Calculated properties

Calculations on VN (P63/mmc) with r²SCAN (remark: doubtful: it includes the strain energy of another functional's geometry) yield a relative energy E_rel vs. the WC-type polymorph of 102.4 meV per atom.
Calculations on ε-NbN (P63/mmc) (started as P63/mmc) with WC (remark: doubtful: it includes the strain energy of another functional's geometry) yield a relative energy E_rel vs. the WC-type polymorph of 185.6 meV per atom.